[r2SCAN+rVV10] Ni3Se5O in R3: volume = 16.8 Å³ per atom